Calculated properties

tantalum-doped R3m InGaZnO4 with a dopant concentration of 1.4×10²¹ cm⁻³ (11.1% of the zinc sites), non-SOC calculation, crystal with distinct Ga and Zn layers, ordered array of charge-neutral dopants, local symmetry Cs, undoped lattice constants from r2SCAN by TASK on r2SCAN geometries (remark: not checked against measurements; another form is close in energy, and other methods may prefer it) -> centroid of the third-lowest spin-majority Ta d resonance in the CB relative to E_VBM 6.17 eV, bottom of the third-lowest majority-spin Ta d level in the conduction band (above the valence band edge) 5.90 eV, top of the third-lowest majority-spin Ta d level in the conduction band (above the valence band edge) 6.36 eV, filling of the third-lowest majority-spin Ta d level in the conduction band 0.0 %, share on Ta of the third-lowest majority-spin Ta d level in the conduction band 42 %